First-principles data

Task: estimate the ωB97M-V//r²SCAN+rVV10 result for the reaction Ru(chd)(CO)3 → RuC9H8O3(NH2)* (in which the surface's Si-N bond parts, with what it took from the surface in brackets; Ru(chd)(CO)3 = tricarbonyl(1,3-cyclohexadiene)ruthenium) at a full inhibitor layer of acetylacetone (enol) (bound by Hacac + NH2* → C5H7O2* + NH3; 3.4 per nm²), less one molecule per cell, on amorphous Si3N4 with 4.3 NH2 and 4.3 NH per nm² (1.16 nm² cell) (remark: not checked against measurements; a lower path may exist; its edge-sharing tetrahedra may be unusually reactive; one patch of a glass that a learned potential made; the slab has a lower form).
Answer: apparent barrier (transition state vs. separated reactants) 1.02 eV, transition-state energy relative to the adsorbed state 1.88 eV and change in transition-state energy on inhibition, inhibited minus uninhibited, most favourable site on each surface 0.05 eV

Task: estimate the r²SCAN+rVV10 result for the reaction Ru(dmbd)(CO)3 → Ru(CO)3* + dmbd* (Ru(dmbd)(CO)3 = tricarbonyl(2,3-dimethylbutadiene)ruthenium) at a full inhibitor layer of acetic acid (bound by AcOH → C2H3O2* + ½ H2; 5.6 per nm²) on TiN(100) (clean surface) (1.78 nm² cell) (remark: not checked against measurements; from a constrained structure, not a true saddle).
Answer: apparent barrier (transition state vs. separated reactants) 3.85 eV and change in transition-state energy on inhibition, inhibited minus uninhibited, most favourable site on each surface 4.91 eV

Task: estimate the r²SCAN+rVV10 result for the reaction HfCpCl3 → Hf(C5H5)Cl2* + Cl* (HfCpCl3 = trichloro(cyclopentadienyl)hafnium) at a full inhibitor layer of aniline (bound by aniline → C6H6N* + ½ H2; 2.0 per nm²) on bare tungsten(110) (1.48 nm² cell) (remark: not checked against measurements; from a constrained structure, not a true saddle).
Answer: apparent barrier (transition state vs. separated reactants) -1.18 eV

Task: estimate the optB88-vdW//r²SCAN+rVV10 result for the reaction O-H* + Ru(cymene)(chd) → O-Ru(chd)(cymene·H)* (Ru(cymene)(chd) = (1,3-cyclohexadiene)(p-cymene)ruthenium) on amorphous SiO2 surface bearing 4.1 OH groups per nm² (1.45 nm² cell) (remark: r2SCAN+rVV10 missed its lab check on barriers; a lower path may exist; one patch of a glass that a learned potential made; the reference surface relaxed to a lower form; the slab has a lower form).
Answer: apparent barrier (transition state vs. separated reactants) -0.07 eV

Task: estimate the r²SCAN+rVV10 result for the reaction Hf(NEtMe)4 → C12H31HfN4* + H* (by C-H scission; Hf(NEtMe)4 = tetrakis(ethylmethylamido)hafnium) at a full inhibitor layer of aniline (bound by aniline → C6H6N* + ½ H2; 1.9 per nm²), less one molecule per cell, on bare ruthenium(0001) (1.57 nm² cell) (remark: not checked against measurements).
Answer: apparent barrier (transition state vs. separated reactants) -2.57 eV, transition-state energy relative to the adsorbed state 0.55 eV, change in transition-state energy on inhibition, inhibited minus uninhibited, most favourable site on each surface 0.89 eV and reaction energy from the separated reactants to the adsorbed products -3.30 eV

Task: estimate the rev-vdW-DF2//r²SCAN+rVV10 result for the reaction O-H* + Hf(OtBu)4 → O-Hf(OtBu)3* + tBuOH (Hf(OtBu)4 = tetrakis(tert-butoxo)hafnium) at a full inhibitor layer of bis(dimethylamino)dimethylsilane (bound by SiMe2(NMe2)2 + H* → SiC4H12N* + C2H7N; 1.7 per nm²), less one molecule per cell, on amorphous HfO2 surface bearing 6.7 OH groups per nm² (1.19 nm² cell) (remark: not checked against measurements; one patch of a glass that a learned potential made).
Answer: apparent barrier (transition state vs. separated reactants) -0.58 eV, change in transition-state energy on inhibition, inhibited minus uninhibited, most favourable site on each surface 0.92 eV, reaction energy from the separated reactants to the adsorbed products -0.89 eV and reaction energy between isolated reactants and isolated products -0.70 eV

Q: What does HSE06-D3(BJ)//r²SCAN+rVV10 give for the reaction O-H* + MoO2Cl2 → O-MoO2Cl* + HCl at a full inhibitor layer of 1,2-ethanedithiol (bound by ethanedithiol + OH* → C2H5S2* + H2O; 2.7 per nm²) on amorphous Al2O3 with 7.2 OH per nm² (1.11 nm² cell) (remark: not checked against measurements; one patch of a glass that a learned potential made; the slab has a lower form)?
A: The apparent barrier (transition state vs. separated reactants) is 0.61 eV, the transition-state energy relative to the adsorbed state is 1.93 eV, the reaction energy from the separated reactants to the adsorbed products is 0.30 eV and the reaction energy between isolated reactants and isolated products is 0.21 eV.

Task: estimate the rev-vdW-DF2//r²SCAN+rVV10 result for the reaction Ru(EtCp)(dmpd) → C14H19Ru* + H* (by C-H scission; Ru(EtCp)(dmpd) = (2,4-dimethylpentadienyl)(ethylcyclopentadienyl)ruthenium) on bare Mo(110) (1.12 nm² cell) (remark: r2SCAN+rVV10 missed its lab check on barriers; a lower path may exist).
Answer: apparent barrier (transition state vs. separated reactants) -2.81 eV

Q: What does optB88-vdW//r²SCAN+rVV10 give for the reaction Hf(NMe2)4 → C8H23HfN4* + H* (by C-H scission; Hf(NMe2)4 = tetrakis(dimethylamido)hafnium) at a full inhibitor layer of butylphosphonic acid (bound by BuPO3H2 → PC4H10O3* + ½ H2; 5.4 per nm²), less one molecule per cell, on bare copper(111) (1.48 nm² cell) (remark: not checked against measurements; a surface atom is drawn up, over an unknown barrier; from a constrained structure, not a true saddle; the inhibitors move aside, over an unknown barrier; the reference layer relaxed to a lower form)?
A: The apparent barrier (transition state vs. separated reactants) is 2.08 eV and the transition-state energy relative to the adsorbed state is 2.82 eV.